First-principles data

Cu2MgSiSe3S in Cm was studied in DFT-HSE06, where its formation energy equals -0.73 eV/atom.